single germanium vacancy near the boundary between SiO$_2$ and (110) Si$_{0.75}$Ge$_{0.25}$ pseudomorphically strained to silicon, 2.8 Å into the Si0.75Ge0.25 from interface 1, at a site bonded to 4 Si, Fermi level at the VBM of Si0.75Ge0.25, against Ge by HSE06 (remark: one site in one model; the defect moves or rebonds away from this site; not checked against measurements) => formation energy (charge +2) 4.46 eV
zinc-blende GaP [F-43m], Cd on Ga's site next to a vacancy of P, charge +1, spin 1/2, about Cs symmetry, nucleus: Ga with 3 P at 2.31 to 2.32 Å, 4.3 Å from the atom with the most spin by PBEsol on HSE06 geometries (remark: this charge is never the stable one) => net spin on the atom (in its Voronoi cell) 0.136 electrons
beta-Ga$_2$O$_3$ [C2/m], Au-for-Ga substitution, charge -1, spin 1/2, on the Ga site with 6 O at a mean 2.00 Å, about C1 symmetry, nucleus: O with 3 Ga at 1.85 to 2.08 Å and 1 Au at 2.17 Å, 2.17 Å from the atom with the most spin by HSE06 => principal ¹⁷O hyperfine value (smallest in size) -45.0 MHz, principal ¹⁷O hyperfine value (middle in size) -45.1 MHz, principal ¹⁷O hyperfine value (largest in size) -98.4 MHz, core-polarization part of the isotropic ¹⁷O hyperfine coupling 14.5 MHz
solid Y(thd)3(C7H10N2) (C7H10N2 has SMILES CN(C)c1ccncc1), molecular crystal, space group P21, 2 formula units per primitive cell, hypothetical crystal structure derived from that of the Tb analogue by rev-vdW-DF2 => mean Y-O bond length 2.288 Å, mean Y-N bond length 2.503 Å, shortest intermolecular C-H contact 2.69 Å, shortest intermolecular H-H contact 2.13 Å, shortest intermolecular C-C contact 3.39 Å, shortest intermolecular Y-C contact 4.26 Å
β-Si$_3$N$_4$ [P6$_3$/m], complex formed by a B-for-Si substitution and a Si-on-N antisite, charge +1, spin 1/2, on the N site with 3 Si at a mean 1.73 Å, about C1 symmetry, nucleus: Si with 1 N at 1.94 Å, 1 B at 2.17 Å and 2 Si at 2.21 Å, part of the defect and with the most spin by PBEsol on HSE06 geometries => net spin on the atom (in its Voronoi cell) 0.321 electrons
low-density amorphous InGaZnO$_4$ (4.75 g/cm³), O atom (neighbours In at 2.05 Å (which has 4 O), In at 2.08 Å (5 O), In at 2.12 Å (6 O)), quenched sample no. 8, free of defects, convolved with a 1 eV broadening function, energies calibrated on the observed peak of ZnO by LAK with a full core hole on r²SCAN geometries (remark: such values missed their lab check; a learned potential made the glass) => onset of the O K-edge absorption (where the cross-section reaches 0.25 Mb) 531.09 eV, centroid of the O K-edge absorption (over 528 to 548 eV) 538.19 eV, peak energy of the O K-edge absorption (1st of 4 peaks) 533.6 eV, peak energy of the O K-edge absorption (2nd of 4 peaks) 535.9 eV, peak energy of the O K-edge absorption (3rd of 4 peaks) 540.6 eV, peak energy of the O K-edge absorption (4th of 4 peaks) 542.6 eV
hafnon (HfSiO$_4$), Co-for-Hf substitution, spin magnetic moments of 3 and 2 μB in charge states -2 and -3, respectively by r2SCAN (remark: from an extrapolated curve; such values missed their lab check) => relaxation energy (charge -3, from the geometry of charge -2) 0.81 eV, Huang Rhys factor (charge -3, from the geometry of charge -2) 24
a Ga dangling bond (backed by two As and one O) near the interface of Al2O3 on cation-terminated In0.5Ga0.5As(001), 0.5 Å into the In0.5Ga0.5As from interface 2, the lower cation-terminated (001) face of In0.5Ga0.5As against Al2O3, total charge -1, reaction: Ga-H + H in a bond of the channel → bare Ga + H2 by r²SCAN + transition-state theory with a kT/h prefactor (remark: one path at one site in one model; the bonds that change differ from those named; not checked against measurements) => log10 of the zero-point-corrected forward rate per second (at 125 °C) 5.3, log10 of the zero-point-corrected forward rate per second (at 400 °C) 8.6, log10 of the zero-point-corrected reverse rate per second (at 125 °C) 6.7, log10 of the zero-point-corrected reverse rate per second (at 400 °C) 9.4